DFT results

With r2SCAN+rVV10 with HSE06 band edges, we obtain for Hf(0001) on LaOCl(001) (matlockite structure) an electron barrier of 0.91 eV.
Calculations on P-6m2 WC(10-11) on P-3m1 CaCd2As2(0001) with r2SCAN+rVV10 with HSE06 band edges (remark: this method failed a lab check: a barrier's change between two metals on one substrate) yield an electron barrier of 0.23 eV and a hole barrier of 0.68 eV.